MnPt4Zn3 (I4/mmm, No. 139) / r2SCAN / incompressibility: 190 GPa